Crystal & Symmetry & Method & Result \\
\hline
TiV2Ga & Cmcm & r2SCAN + spin-orbit coupling & orbital moments (spins along [1 0.07 0.44], Ti) -0.006 μB; orbital moments (spins along [−0.84 0.05 1], Ti) -0.003 μB \\
Sc$_4$Mg$_3$Fe & #123 & r2SCAN + spin-orbit coupling & orbital moments (spins along c, Fe) 0.051 μB; orbital moments (spins along a, Fe) 0.054 μB \\